{"compound": "potassium lithium chromium oxide KLi2CrO3", "space_group": "No. 62", "method": "PBE+U", "magnetic moment per atom [μB/atom]": 0.43}